Simulation summary

We ran PBEsol on rhombohedral ordered Hg0.2Zn0.8Te (#160) (-1.5% axial strain in the [1-100] direction) and found that its computed smallest direct gap is 0.369 eV.

When triclinic LuMoO4Br (#2) is calculated with r²SCAN, the computed smallest direct gap is 2.448 eV.

When rhombohedral lithium gold bismuth chloride (LiAu2BiCl6) (#148) is calculated with HSE06, the computed smallest direct gap is 3.582 eV.

When 3R-CuAlO2 (+1% axial strain in the [0001] direction) is calculated with MS-PBEl, the computed smallest direct gap is 2.591 eV.

When orthorhombic CaCO3 (#44) is calculated with AM05, the computed smallest direct gap is 5.003 eV.

We ran HSE06 on rhombohedral ordered SrS0.5Te0.5 (#160) (in the Ba2STe lattice) and found that its computed smallest direct gap is 2.438 eV.

When orthorhombic ordered Rb0.5Li0.5Cl (#63) is calculated with HSE06, the computed smallest direct gap is 6.517 eV.

We ran HSE06 on trigonal aluminum tungsten oxide (Al2WO6) (#162) (under biaxial strain of -3.6% in the (0001) plane) and found that its computed smallest direct gap is 4.503 eV.